DFT results

When hexagonal Hf2Al3C4 (space group P6_3/mmc, No. 194) is calculated with r2SCAN, the visible light transmission (VLT) through a 10 nm film is 45 %, the energy width ΔE of the hyperbolic window is 1.08 eV and the avg. Im ε_inter for λ from 800 to 2500 nm is 0.10.

We ran r2SCAN+rVV10 on hexagonal SrAgSb (space group P-62m, No. 189) and found that its perceptual lightness L* is 74, its colour parameter a* is -5, its yellowness (b*) is -2 and its C* (CIELAB color) is 5.

We ran r2SCAN+rVV10 shifted to the HSE06 gap on monoclinic Bi3SbTe6 (space group P2_1/m, No. 11) and found that its static refractive index n(0) is 4.61, its electronic part of the relative permittivity (εel) is 21.2, its real part of the complex refractive index at 589 nm is 5.86, its optical birefringence (λ → ∞) is 0.607, its Δn at 589 nm is 1.506 and its photon energy hν at the 1 per micron onset of direct absorption is 1.06 eV.

We ran r2SCAN+U on monoclinic NaVCl3 (space group C2/c, No. 15) and found that its E_above_hull is 37 meV/atom and its crystal density is 2.59 g cm⁻³.

We ran r2SCAN on monoclinic AgAu2Sn4 (space group C2/m, No. 12) and found that its ⟨V_Bader⟩(Ag) is 20.0 Å^3, its ⟨V_Bader⟩(Au) is 25.6 Å^3 and its ⟨V_Bader⟩(Sn) is 24.6 Å^3.

When monoclinic Ca2PdZn (space group P2_1/m, No. 11) is calculated with r2SCAN, the Pd–Zn nearest-neighbor distance is 2.56 Å, the Ca–Pd nearest-neighbor distance is 3.05 Å and the Ca–Zn nearest-neighbor distance is 3.06 Å.

We ran r2SCAN on orthorhombic RuIrGe2 (space group Pmc2_1, No. 26) and found that its DOS(EF) is 0.30 per eV per atom.

We ran r2SCAN+rVV10 on KBa2InI6 (space group R3) and found that its volume is 50 Å3/atom.

We ran r2SCAN+rVV10 on RbTlMgCl4 (space group P21/m) and found that its E_f is -1.9 eV atom⁻¹.

We ran r2SCAN+rVV10 shifted to the HSE06 gap on rhombohedral LiInSn2Cl6 (space group R3, No. 146) and found that its no(589 nm) is 2.18 and its refractive index along the c axis at 589 nm is 2.21.

When orthorhombic Y2RhSb (space group Amm2, No. 38) is calculated with r2SCAN, the volume is 24 Å3/atom.

We ran r2SCAN on trigonal Zr6O (space group P-31c, No. 163) and found that its volume is 20 Å3/atom.

We ran r2SCAN on monoclinic LiPSeS2 (space group C2/m, No. 12) and found that its P–S nearest-neighbor distance is 1.98 Å, its P–Se nearest-neighbor distance is 2.30 Å and its Li–S nearest-neighbor distance is 2.57 Å.

When monoclinic Y2FeCoGe2C (space group Cm, No. 8) is calculated with r2SCAN, the E_f is -0.6 eV atom⁻¹.

When monoclinic Rb2Nd2PaS6 (space group C2/m, No. 12) is calculated with r2SCAN+rVV10, the E_f is -2.1 eV atom⁻¹.

We ran r2SCAN on Sc2PtSi2 (space group P4/mbm) and found that its density of states at the Fermi energy including spin-orbit interaction is 0.37 per eV per atom and its E_coh (SOC) is 5.61 eV atom⁻¹.

We ran r2SCAN shifted to the HSE06 gap on Fr2LiGa3F12 (space group R-3m) and found that its photon energy hν at the 1 per micron onset of direct absorption is 8.04 eV, its theoretical absorption onset energy minus bandgap is 0.15 eV, its photon energy hν at the 10 per micron onset of direct absorption is 8.92 eV, its direct contribution to the absorption coefficient at 589 nm is 0.00 per μm and its theoretical maximum power conversion efficiency of a 0.5 μm thick solar cell from direct absorption is 0.0 %.

We ran r2SCAN on monoclinic Ca3Cu3Al8 (space group C2/m, No. 12) and found that its unscreened Drude plasma energy is 4.20 eV, its minimum Drude plasma frequency over polarization directions is 3.50 eV, its lowest volume plasmon energy Ep is 13.78 eV, its plasmonic FOM (−Re ε/Im ε) at 633 nm is 0.25, its opaque-surface solar absorptance α_sol is 35 % and its visible light transmission (VLT) through a 10 nm film is 19 %.

We ran r2SCAN on MgNiPt2 (space group P4/mmm) and found that its theoretical Eg (with SOC) is 0.00 eV.

When orthorhombic Gd3ReO7 (space group Cmcm, No. 63) is calculated with r2SCAN, the density-of-states mass of conduction electrons is 6.3 mₑ, the effective density of states for electrons at T = 300 K is 3.9e+20 cm⁻³, the separation between the lowest conduction band and the next one of the same spin is 0.59 eV, the hole mass is 3.2 mₑ, the effective hole mass for density of states calculations is 5.5 mₑ and the effective density of states in the valence band at 300 K is 3.2e+20 cm⁻³.

We ran r2SCAN on monoclinic Sc3Mg2Zn2 (space group C2/m, No. 12) and found that its principal EFG component Vzz at the Mg site is -0.35 ×10²¹ V/m², its Mg quadrupolar asymmetry parameter ηQ is 0.95, its magnitude of CQ(Mg) is 1.69 MHz, its highest Mg NQR frequency is 0.450 MHz, its principal EFG component Vzz at the Zn site is 1.98 ×10²¹ V/m² and its Zn quadrupolar asymmetry parameter ηQ is 0.25.

When tetragonal La4RhZn3 (space group P4/mmm, No. 123) is calculated with r2SCAN, the energy width ΔE of the hyperbolic window is 0.00 eV and the avg. Im ε_inter for λ from 800 to 2500 nm is 41.

When Ra2YO3Cl (space group P4/nmm) is calculated with r2SCAN + SOC, the hole-band spin splitting is 0.00 meV, the spin-splitting coefficient αVB is 0.00 eV Å, the SOC-induced conduction-band spin splitting is 0.00 meV and the linear spin-splitting coefficient of the conduction band is 0.00 eV Å.

We ran r2SCAN on Mg2Ni3Cu (space group R-3m) and found that its magnitude of CQ(Ni) is 14.3 MHz, its highest Ni NQR frequency is 7.87 MHz, its principal EFG component Vzz at the Cu site is -6.19 ×10²¹ V/m², its Cu quadrupolar asymmetry parameter ηQ is 0.00, its magnitude of CQ(Cu) is 32.9 MHz and its highest Cu NQR frequency is 16.5 MHz.

When Mg2TiGeN4 (space group Pmn21) is calculated with r2SCAN, the N 2p PDOS per atom integrated over occupied states is 4.5 and the DOS-weighted average of E − E_VBM over occupied N 2p states is -1.91 eV.

We ran r2SCAN+rVV10 on triclinic C22H28Ag2N4O10S2 (space group P-1, No. 2) and found that its density-of-states mass of conduction electrons is 3.1 mₑ, its effective density of states for electrons at T = 300 K is 1.4e+20 cm⁻³, its energy distance from the lowest conduction band to the next is 0.18 eV, its hole mass is 29 mₑ, its effective hole mass for density of states calculations is 13 mₑ and its effective density of states in the valence band at 300 K is 1.1e+21 cm⁻³.

We ran r2SCAN on rhombohedral WTeO6 (space group R-3, No. 148) and found that its E_above_hull is 22 meV/atom, its crystal binding energy relative to isolated atoms is 5.01 eV atom⁻¹, its crystal density is 6.95 g cm⁻³ and its formation enthalpy with spin-orbit coupling is -1.584 eV atom⁻¹.

We ran HSE06 on ReSbO2F8 (space group P21/c) and found that its theoretical Eg^dir is 5.64 eV, its theoretical Eg (with SOC) is 5.44 eV and its theoretical lowest direct bandgap including spin-orbit interaction is 5.49 eV.

We ran HSE06 on monoclinic CrTi5N6 (space group C2/m, No. 12) and found that its theoretical Eg is 0.0 eV.

When orthorhombic BaSm2Se4 (space group Pnma, No. 62) is calculated with r2SCAN+rVV10, the effective mass of electrons along the crystallographic b axis is 0.31 mₑ, the me*[001] is 0.61 mₑ and the electron effective mass along [100] is 1.1 mₑ.

We ran r2SCAN on tetragonal BaRuGaP (space group P4/nmm, No. 129) and found that its Ga 4p PDOS per atom integrated over occupied states is 2.1, its band center ε_4p − EF of occupied Ga states is -2.37 eV, its P 3p PDOS per atom integrated over occupied states is 3.8 and its band center ε_3p − EF of occupied P states is -4.26 eV.

We ran r2SCAN on ScMgGe2 (space group P4/mmm) and found that its energy width ΔE of the hyperbolic window is 0.00 eV and its avg. Im ε_inter for λ from 800 to 2500 nm is 37.